LuTeI (space group P3m1)
functional: r²SCAN+SOC
depth of the split-off band below the valence-band maximum: 0.87 eV
spin splitting of the valence band: 6 meV
SOC-induced conduction-band spin splitting: 4 meV
conduction-band spin-splitting coefficient α: 0.27 eV Å

ThSe2 (space group Pnma, #62)
functional: r²SCAN+SOC
depth of the split-off band below the valence-band maximum: 0.68 eV
spin splitting of the valence band: 0.00 meV
k-linear spin-splitting coefficient of the valence band: 0.00 eV Å
SOC-induced conduction-band spin splitting: 0.00 meV
conduction-band spin-splitting coefficient α: 0.00 eV Å

NaMg2GaS4 (space group I-42m, #121)
functional: r²SCAN+SOC
depth of the split-off band below the valence-band maximum: 0.077 eV
spin splitting of the valence band: 0.00 meV
SOC-induced conduction-band spin splitting: 0.00 meV

ZrRuIrAl (space group F-43m, #216)
functional: r²SCAN+SOC
depth of the split-off band below the valence-band maximum: 0.26 eV
spin splitting of the valence band: 27 meV
SOC-induced conduction-band spin splitting: 2 meV

Li2CaHfSe4 (space group P2/m, #10)
functional: r²SCAN+SOC
depth of the split-off band below the valence-band maximum: 0.42 eV
spin splitting of the valence band: 0.00 meV
k-linear spin-splitting coefficient of the valence band: 0.00 eV Å
SOC-induced conduction-band spin splitting: 0.00 meV
conduction-band spin-splitting coefficient α: 0.00 eV Å

SbH (space group C2/m, #12)
functional: r²SCAN+SOC
depth of the split-off band below the valence-band maximum: 0.74 eV
spin splitting of the valence band: 0.00 meV
k-linear spin-splitting coefficient of the valence band: 0.00 eV Å
SOC-induced conduction-band spin splitting: 0.00 meV
conduction-band spin-splitting coefficient α: 0.00 eV Å

ordered Cd0.25Zn0.75Se (space group Amm2, #38)
functional: r²SCAN+SOC
depth of the split-off band below the valence-band maximum: 0.36 eV
spin splitting of the valence band: 0.00 meV
k-linear spin-splitting coefficient of the valence band: 0.10 eV Å
SOC-induced conduction-band spin splitting: 0.00 meV

La6Al2SiSe14 (space group P3, #143)
functional: r²SCAN+SOC
depth of the split-off band below the valence-band maximum: 0.43 eV
spin splitting of the valence band: 0.00 meV
k-linear spin-splitting coefficient of the valence band: 0.05 eV Å
SOC-induced conduction-band spin splitting: 2 meV

RbK2TaSe4 (space group I-42m, #121)
functional: r²SCAN+SOC
depth of the split-off band below the valence-band maximum: 0.19 eV
spin splitting of the valence band: 0.00 meV
k-linear spin-splitting coefficient of the valence band: 0.08 eV Å
SOC-induced conduction-band spin splitting: 0.00 meV
conduction-band spin-splitting coefficient α: 0.07 eV Å

MgBe2Se3 (space group Cc, #9)
functional: r²SCAN+SOC
depth of the split-off band below the valence-band maximum: 0.41 eV
spin splitting of the valence band: 0.00 meV
k-linear spin-splitting coefficient of the valence band: 0.06 eV Å
SOC-induced conduction-band spin splitting: 0.00 meV

MgInAlTe4 (space group I-4)
functional: r²SCAN+SOC
depth of the split-off band below the valence-band maximum: 0.77 eV
spin splitting of the valence band: 0.00 meV
k-linear spin-splitting coefficient of the valence band: 0.15 eV Å
SOC-induced conduction-band spin splitting: 0.00 meV
conduction-band spin-splitting coefficient α: 0.12 eV Å

CsAg3TiSe4 (space group P-43m)
functional: r²SCAN+SOC
depth of the split-off band below the valence-band maximum: 0.050 eV
spin splitting of the valence band: 0.00 meV
SOC-induced conduction-band spin splitting: 0.00 meV

K2LiIrF6 (space group Fm-3m, #225)
functional: r²SCAN+SOC
depth of the split-off band below the valence-band maximum: 0.74 eV
spin splitting of the valence band: 0.00 meV
k-linear spin-splitting coefficient of the valence band: 0.00 eV Å
SOC-induced conduction-band spin splitting: 0.00 meV
conduction-band spin-splitting coefficient α: 0.00 eV Å

Ba2TeBr2 (space group P-3m1, #164)
functional: r²SCAN+SOC
depth of the split-off band below the valence-band maximum: 0.68 eV
spin splitting of the valence band: 0.00 meV
k-linear spin-splitting coefficient of the valence band: 0.00 eV Å
SOC-induced conduction-band spin splitting: 0.00 meV
conduction-band spin-splitting coefficient α: 0.00 eV Å

ordered ZnTe0.25Se0.75 (space group P-43m, #215)
functional: r²SCAN+SOC
depth of the split-off band below the valence-band maximum: 0.53 eV
spin splitting of the valence band: 0.00 meV
SOC-induced conduction-band spin splitting: 0.00 meV

TlCu3Co4O12 (space group Im-3, #204)
functional: r²SCAN+SOC
depth of the split-off band below the valence-band maximum: 0.042 eV
spin splitting of the valence band: 0.00 meV
k-linear spin-splitting coefficient of the valence band: 0.00 eV Å
SOC-induced conduction-band spin splitting: 0.00 meV
conduction-band spin-splitting coefficient α: 0.00 eV Å

Rb3Ca2MgCl9 (space group P-3m1)
functional: r²SCAN+SOC
depth of the split-off band below the valence-band maximum: 0.065 eV
spin splitting of the valence band: 0.00 meV
k-linear spin-splitting coefficient of the valence band: 0.00 eV Å
SOC-induced conduction-band spin splitting: 0.00 meV
conduction-band spin-splitting coefficient α: 0.00 eV Å

stannite-type CuZn2InSe4
functional: r²SCAN+SOC
depth of the split-off band below the valence-band maximum: 0.15 eV
spin splitting of the valence band: 1 meV
k-linear spin-splitting coefficient of the valence band: 0.12 eV Å
SOC-induced conduction-band spin splitting: 0.00 meV

TlAg3ZrTe4 (space group P-43m)
functional: r²SCAN+SOC
depth of the split-off band below the valence-band maximum: 0.24 eV
spin splitting of the valence band: 4 meV
SOC-induced conduction-band spin splitting: 86 meV
conduction-band spin-splitting coefficient α: 0.56 eV Å

ZnBeSe2 (space group Cm, #8)
functional: r²SCAN+SOC
depth of the split-off band below the valence-band maximum: 0.39 eV
spin splitting of the valence band: 0.00 meV
k-linear spin-splitting coefficient of the valence band: 0.22 eV Å
SOC-induced conduction-band spin splitting: 0.00 meV

HgGa2SeS3 (space group P1, #1)
functional: r²SCAN+SOC
depth of the split-off band below the valence-band maximum: 0.15 eV
spin splitting of the valence band: 0.00 meV
k-linear spin-splitting coefficient of the valence band: 0.20 eV Å
SOC-induced conduction-band spin splitting: 0.00 meV
conduction-band spin-splitting coefficient α: 0.16 eV Å

K3NaHf2S6 (space group C2/m, #12)
functional: r²SCAN+SOC
depth of the split-off band below the valence-band maximum: 0.17 eV
spin splitting of the valence band: 0.00 meV
k-linear spin-splitting coefficient of the valence band: 0.00 eV Å
SOC-induced conduction-band spin splitting: 0.00 meV
conduction-band spin-splitting coefficient α: 0.00 eV Å

ZrPtSn (space group F-43m)
functional: r²SCAN+SOC
depth of the split-off band below the valence-band maximum: 0.59 eV
spin splitting of the valence band: 0.00 meV
SOC-induced conduction-band spin splitting: 21 meV
conduction-band spin-splitting coefficient α: 0.34 eV Å

ordered ZnSe0.5S0.5 (space group R3m, #160)
functional: r²SCAN+SOC
depth of the split-off band below the valence-band maximum: 0.27 eV
spin splitting of the valence band: 0.00 meV
SOC-induced conduction-band spin splitting: 0.00 meV